PBE0 run on ReCsO₄ (R3, No. 146) finished: net moment = 0.0 μB per atom
r2SCAN+rVV10 run on Sc₃Se₂S₂ (C2/m, No. 12) finished: net moment = 0.0 μB per atom
r2SCAN+rVV10 run on TlCs₂Sb₇ (P1̄, No. 2) finished: net moment = 0.0 μB per atom
HSE06 run on AgAs₂ (Pca2₁, No. 29) finished: net moment = 0.0 μB per atom
r2SCAN run on open-framework Si (Si24) finished: net moment = 0.0 μB per atom
r2SCAN run on NiPtO2 (R-3m) finished: net moment = 0.3 μB per atom
r2SCAN+U run on Nb₂Ti₃FeO₁₂ (Pmna, No. 53) finished: net moment = 0.0 μB per atom
r2SCAN run on V₃O₈ (Cmmm, No. 65) (remark: the magnetic order is undecided) finished: net moment = 0.1 μB per atom